{"formula": "thermal Ru ALD on Ru(0001) using (ethylbenzene)(1,3-butadiene)Ru(0) and N2H4", "case": "doses: 10 Pa for 2 s then 100 Pa for 10 s, with 5 s purges, PhEt: ethylbenzene", "xc": "a mean-field microkinetic model on RPBE//rev-vdW-DF2 (worse than guessing on published processes)", "remark": "this model missed its lab check; the precursor already loosens a ligand as it lands; the model has no sink for the precursor's carbon, so any that stays limits growth; no growth of Ru, with solid C favoured; that may be false, as this functional puts deposition too far uphill", "net Ru growth per cycle (100 °C) [atoms/nm²]": 0.00, "net Ru growth per cycle (200 °C) [atoms/nm²]": 0.00}